With RPBE on r2SCAN geometries, we obtain for vacancy-mediated migration of beryllium in nickel disilicide (NiSi2) (space group Fm-3m, #225) (Si-site substitutional–vacancy pair, vacancy also on the Si site) (remark: not checked against measurements) a binding energy of the solute–vacancy pair (positive values mean binding) of -0.16 eV.
With PBEsol on r2SCAN geometries, we obtain for vacancy-mediated migration of iridium in zirconium disilicide (ZrSi2) (space group Cmcm, #63) (substitutional on the Zr site, bound to V_Zr, lattice parameters c < a < b) (remark: not checked against measurements) a binding energy of the solute–vacancy pair (positive values mean binding) of 0.05 eV.
Calculations on vacancy-mediated migration of iridium in titanium monosilicide (TiSi) (space group Pnma, #62) (Ti-site substitution plus Ti vacancy, b < c < a cell convention) with PBEsol on r2SCAN geometries (remark: not checked against measurements) yield a binding energy of the solute–vacancy pair (positive values mean binding) of 0.53 eV.
Calculations on vacancy-mediated migration of lanthanum in ditantalum nitride (Ta2N) (space group P-31m, #162) (Ta-site substitutional–vacancy pair, vacancy also on the Ta site) with PBEsol on r2SCAN geometries (remark: not checked against measurements) yield a binding energy of the solute–vacancy pair (positive values mean binding) of 1.04 eV.